Computed values

RuRhCoAl (space group P3m1), (11-20) surface plane, 6.8-Å-thick slab | HISS | net magnetization: 1.16 μB per atom